Computed values

| Formula | Symmetry | Case | Method | Transition level above valence band (+1/0) [eV] | Transition level below conduction band (+1/0) [eV] | Transition level above valence band (0/-1) [eV] | Transition level below conduction band (0/-1) [eV] |
|---|---|---|---|---|---|---|---|
| BaB<sub>2</sub>Se<sub>6</sub> | Cmce, No. 64 | Cl dopant on a Se site (ClSe), at (x, y, z) = (0.21, 0.19, 0.59), Wyckoff 16g | DD-RSH-CAM | 1.30 | 1.92 | 1.34 | 1.88 |